Calculations on a one-layer AlInS2Se sheet isostructural with α-In2Se3, atomic layers S-Al-Se-In-S counted from the bottom (polar form = fourfold metal below, uniform switching path, fixed lattice constants) with r²SCAN+rVV10 (remark: not checked against measurements) yield a switching barrier (from the polar form) of 186.82 meV per 5-atom cell and a switching barrier (back from the reversed form) of 38.10 meV per 5-atom cell.
With PBEsol + Landauer transport, we obtain for grain-boundary P in fcc Cu (Σ13 symmetric tilt, plane (510), axis [001]) (replacing Cu, 3.07 solute atoms per nm²) (remark: the same calculation in r2SCAN missed its lab check on pure metals' clean boundaries; may not be converged) a specific resistance added to the clean boundary's of 0.225 fΩ m², a specific resistance of 0.337 fΩ m², a mean electron reflection probability of 27.6 % and a Landauer conductance per area of 0.8199 ×10¹⁵ S/m².
With r²SCAN+rVV10, we obtain for the etch step (*Ge)2(*SiH)Ge• + IF5(g) → (*Ge)2(*SiH)GeF + IF4(g) (the dangling bond taking F from IF5) on H-terminated Si0.5Ge0.5(100)-(2×1) with one H per dimer atom (1.22 nm² supercell) (remark: this method missed its lab check on barriers; a barrierless path may exist; one random arrangement of the alloy; semilocal DFT tends to lower or remove radicals' barriers) an activation barrier (from the adsorbed state) of 0.22 eV and a transition-state energy (relative to the separated reactants) of -0.12 eV.
Calculations on dissolved Ta in MoN (space group Pnma) (rich limits set by the pure elements or spontaneous vacancies, ignoring other compounds) with RPBE on r²SCAN geometries (remark: the same calculation in r2SCAN missed its lab check; the perfect host can distort, which makes this less sure; this route is in doubt) yield an equilibrium activation energy of diffusion by Mo vacancies, from its most stable site (Mo-rich) of 3.15 eV and an equilibrium activation energy of diffusion by Mo vacancies, from its most stable site (N-rich) of 2.71 eV.
With HSE06 on r²SCAN geometries, we obtain for an O atom (bonded to 1 In and 2 Ga; 2.87 Å from the defect) at an O vacancy holding two H (charge 0; as two H on metals; the missing O was bonded to 3 Ga; nearest metals Ga at 2.1 Å, Ga at 2.3 Å, Ga at 2.9 Å, Zn at 3.0 Å and Ga at 3.2 Å) in amorphous In-Ga-Zn oxide (In:Ga:Zn = 1:4:1) (remark: such values missed their lab check; a learned potential made the glass; includes a lasting rearrangement of the glass; the sign means little, as η is near 1) a quadrupole coupling C_Q of ¹⁷O of -5.84 MHz.
With DFT-HSE06, we obtain for the vacancy–Li complex (VN–LiAl) in wurtzite aluminum nitride (charge 0, spin 1/2, about Cs symmetry, nucleus: Al with 3 N at 1.82 to 1.84 Å, 3.45 Å from the atom with the most spin) a quadrupole coupling eQVzz/h of ²⁷Al of 27.2 MHz, a field-gradient asymmetry η of 0.09, a net spin on the atom (in its Voronoi cell) of 0.145 electrons, a net s spin on the atom (in its PAW sphere) of 0.001 electrons, a net p spin on the atom (in its PAW sphere) of 0.016 electrons and a net d spin on the atom (in its PAW sphere) of 0.006 electrons.
Calculations on TaN (space group P-62m) (ε-phase structure, in shear on (11-20) along [0001], other stresses relaxed) with DFT-r2SCAN yield a stiffness of the softest long-wavelength acoustic wave (at 17.5% shear strain) of 7.4 GPa.
Calculations on the reaction Zr* + 4 F* + 4 CH3OH(g) → Zr vacancy + Zr(OCH3)4(g) + 4 HF(g) at a top Zr atom (originally bonded to 6 F) on β-phase ZrF4(-111) (surface unit cell of 1.80 nm²) with RPBE//r²SCAN+rVV10 (remark: r2SCAN+rVV10 missed its lab check on which materials etch) yield an overall reaction energy per atom removed of 2.65 eV.